First-principles data

NiMn4Sb2 [I4/mcm, tetragonal] was studied in DFT (r2SCAN), where its bulk modulus equals 72 GPa. Within r2SCAN+D4, Mo6ZnS14Cl10 [R3m, rhombohedral] is found to have a bulk modulus of 21 GPa.